Calculated properties

[DFT (PBEsol)] wurtzite-type AlN with yttrium substituted on 33.3% of the cation sites, (0001) film at +2% biaxial strain, one quasi-random Al32Y16N48 cell, uniform polarization reversal through the layered hexagonal structure: switched charge density along c divided by two (Ps) = 92.0 μC/cm2